Computed values

AM05 gives a neutral Mg interstitial in Mg5Y3 (Cmmm) (32-atom cell, Y-rich) (remark: doubtful: it includes the strain energy of another functional's geometry) a ΔE<sub>f</sub> of 1.6 eV.
r²SCAN predicts that the point defect Li<sub>i</sub><sup>0</sup> in HfVO<sub>4</sub> (#13) (pure-element reservoirs, 24-atom supercell) has a ΔE<sub>f</sub> of -0.5 eV.
PBEsol gives the point defect Co<sub>Ir</sub><sup>0</sup> in IrRhCo<sub>2</sub> (#119) (pure-element reservoirs, 36-atom supercell) a ΔE<sub>f</sub> of 0.3 eV.
LDA predicts that a neutral W-on-Nb antisite (site 2 of 2) in Zr2Nb2WC5 (Cm) (30-atom cell, from the pure elements) (remark: doubtful: it includes the strain energy of another functional's geometry) has a ΔE<sub>f</sub> of 1.2 eV.
r²SCAN predicts that the point defect V<sub>Cd</sub><sup>0</sup> (site 1 of 2) in ordered Cd<sub>0.25</sub>Zn<sub>0.75</sub>O (#6) (pure-element reservoirs, 32-atom supercell) has a ΔE<sub>f</sub> of 5.1 eV.
SevenNet-l3i5 (machine-learned potential) gives the point defect V<sub>Ga</sub><sup>0</sup> (site 1 of 4) in Ga<sub>4</sub>Al<sub>4</sub>N<sub>7</sub>As (#8) (pure-element reservoirs, 32-atom supercell) a ΔE<sub>f</sub> of -0.3 eV.
PET-OMAD-S (machine-learned potential) predicts that the point defect Rh<sub>Ta</sub><sup>0</sup> (next to 6 Pt, 2 Rh and 4 Ta) in Ta<sub>6</sub>RhPt<sub>5</sub> (#71) (pure-element reservoirs, 36-atom supercell) has a ΔE<sub>f</sub> of 0.1 eV.
LDA predicts that the point defect Se<sub>Te</sub><sup>0</sup> (site 1 of 2) in W<sub>2</sub>MoSe<sub>2</sub>Te<sub>4</sub> (#187) (pure-element reservoirs, 36-atom supercell) (remark: doubtful: it includes the strain energy of another functional's geometry) has a ΔE<sub>f</sub> of -0.6 eV.
PBEsol predicts that the point defect Hf<sub>Si</sub><sup>0</sup> in HfSnSi<sub>2</sub>O<sub>8</sub> (#65) (pure-element reservoirs, 24-atom supercell) has a ΔE<sub>f</sub> of -2.0 eV.
HSE06 gives the point defect V<sub>Te</sub><sup>0</sup> (site 1 of 3) in MgSn<sub>4</sub>Te<sub>5</sub> (#12) (pure-element reservoirs, 30-atom supercell) (remark: doubtful: it includes the strain energy of another functional's geometry) a ΔE<sub>f</sub> of 2.2 eV.
PET-OMat-S (machine-learned potential) gives the point defect V<sub>Ir</sub><sup>0</sup> (site 1 of 3) in Ir<sub>5</sub>In<sub>3</sub> (#65) (supercell of 32 atoms, under indium-rich conditions) a ΔE<sub>f</sub> of 0.7 eV.
HSE06 gives the point defect V<sub>Ag</sub><sup>0</sup> (next to 5 Ag and 7 Cu) in Ag<sub>3</sub>Cu<sub>4</sub> (#1) (supercell of 35 atoms, under copper-rich conditions) (remark: doubtful: it includes the strain energy of another functional's geometry) a ΔE<sub>f</sub> of 1.0 eV.
HSE06 predicts that the point defect Ti<sub>i</sub><sup>0</sup> in TiVInC (#186) (pure-element reservoirs, 32-atom supercell) (remark: doubtful: it includes the strain energy of another functional's geometry) has a ΔE<sub>f</sub> of 5.4 eV.
MACE-MPA-0 (machine-learned potential) predicts that the point defect V<sub>K</sub><sup>0</sup> in CsK<sub>2</sub>RhO<sub>2</sub> (#139) (pure-element reservoirs, 30-atom supercell) has a ΔE<sub>f</sub> of 0.5 eV.
r²SCAN predicts that a neutral Al vacancy in Sc2IrAl (P4/mmm) (32-atom cell, from the pure elements) has a ΔE<sub>f</sub> of 1.6 eV.
PBEsol gives the point defect V<sub>Bi</sub><sup>0</sup> (5-fold site) in Sr<sub>2</sub>Pd<sub>4</sub>GeBi<sub>3</sub> (#115) (pure-element reservoirs, 30-atom supercell) a ΔE<sub>f</sub> of 1.8 eV.
N12 gives the point defect V<sub>Pd</sub><sup>0</sup> (6-fold site) in Pd<sub>5</sub>Se<sub>8</sub> (#119) (supercell of 26 atoms, under palladium-rich conditions) (remark: doubtful: it includes the strain energy of another functional's geometry) a ΔE<sub>f</sub> of 1.8 eV.
rVV10 gives a neutral Se-on-S antisite (site 3 of 7) in TaMo3S7Se (P3m1) (48-atom cell, from the pure elements) a ΔE<sub>f</sub> of 0.7 eV.
PBEsol gives a neutral B interstitial in Pt8PdCu2 (P-1) (33-atom cell, from the pure elements) a ΔE<sub>f</sub> of -0.3 eV.
r²SCAN gives the point defect N<sub>C</sub><sup>0</sup> (site 1 of 2) in HfTi<sub>7</sub>C<sub>2</sub>N<sub>2</sub> (#25) (pure-element reservoirs, 36-atom supercell) a ΔE<sub>f</sub> of -2.0 eV.
PBEsol gives a neutral P vacancy in Al4PSb3 (R3m) (32-atom cell, from the pure elements) a ΔE<sub>f</sub> of 3.1 eV.
HSE06+D3(BJ) gives the point defect Se<sub>i</sub><sup>0</sup> in CuAsSe<sub>2</sub> (#62) (pure-element reservoirs, 32-atom supercell) (remark: doubtful: it includes the strain energy of another functional's geometry) a ΔE<sub>f</sub> of 0.8 eV.
PET-OMat-S (machine-learned potential) gives the point defect N<sub>i</sub><sup>0</sup> in Ga<sub>7</sub>AlN<sub>5</sub>P<sub>3</sub> (#6) (pure-element reservoirs, 32-atom supercell) (remark: doubtful) a ΔE<sub>f</sub> of 2.2 eV.
PET-OMAD-S (machine-learned potential) predicts that the point defect Pt<sub>As</sub><sup>0</sup> in YPt<sub>5</sub>As (#123) (pure-element reservoirs, 28-atom supercell) has a ΔE<sub>f</sub> of 2.0 eV.
PBEsol gives the point defect V<sub>Ru</sub><sup>0</sup> (site 2 of 2) in Ru<sub>2</sub>Ni<sub>3</sub>CuAl<sub>6</sub> (#99) (pure-element reservoirs, 48-atom supercell) a ΔE<sub>f</sub> of 1.4 eV.
PET-OMat-S (machine-learned potential) predicts that a neutral Pd-on-Ca antisite (10-fold site) in Ca3Pd2 (R-3) (30-atom cell, Ca-rich) has a ΔE<sub>f</sub> of 2.4 eV.
PBEsol gives the point defect V<sub>Sb</sub><sup>0</sup> (next to 4 Ga) in In<sub>3</sub>Ga<sub>3</sub>Al<sub>2</sub>Sb<sub>8</sub> (#8) (pure-element reservoirs, 48-atom supercell) (remark: doubtful) a ΔE<sub>f</sub> of 2.7 eV.
vdW-DF-cx predicts that a neutral I vacancy (next to 6 Sr) in SrCaNI (P-6m2) (32-atom cell, from the pure elements) (remark: doubtful: it includes the strain energy of another functional's geometry) has a ΔE<sub>f</sub> of 4.6 eV.
rSCAN gives a neutral Hf-on-Zr antisite in HfZrO2Se2 (Pmm2) (24-atom cell, from the pure elements) (remark: doubtful: it includes the strain energy of another functional's geometry) a ΔE<sub>f</sub> of -0.2 eV.
MACE-MPA-0 (machine-learned potential) gives the point defect Ca<sub>Pd</sub><sup>0</sup> in CaPd<sub>2</sub>In<sub>7</sub> (#139) (pure-element reservoirs, 30-atom supercell) a ΔE<sub>f</sub> of 1.9 eV.
r²SCAN+D3(BJ) predicts that the point defect Vac<sub>C</sub><sup>0</sup> in V<sub>4</sub>C<sub>2</sub>Si (#63) (pure-element reservoirs, 42-atom supercell) (remark: doubtful: it includes the strain energy of another functional's geometry) has a ΔE<sub>f</sub> of 2.0 eV.
r²SCAN gives the point defect V<sub>Mo</sub><sup>0</sup> (site 3 of 7) in ordered W<sub>0.1875</sub>Mo<sub>0.8125</sub> (#38) (supercell of 32 atoms, under molybdenum-rich conditions) (remark: doubtful) a ΔE<sub>f</sub> of 3.2 eV.